Crystal; Symmetry; Theory; Cell length a [angstrom]; c-axis lattice parameter [angstrom]; Volumetric mass density [g/cm³]; Average nearest-neighbor distance ⟨dNN⟩ [angstrom]; Minimum distance between any two atoms [angstrom]
Zr4RuAlC2; P-6m2; r2SCAN; 3.282; 14.13; 6.514; 2.451; 2.273